Simulation summary

self-diffusion along the Σ9 (221) symmetric [1-10] tilt boundary of an fcc Ag bicrystal; RPBE (remark: the same calculation in r2SCAN missed its lab check; may depend on the cell's width); migration barrier of the Ag self-interstitial (along [11-4]) 0.33 eV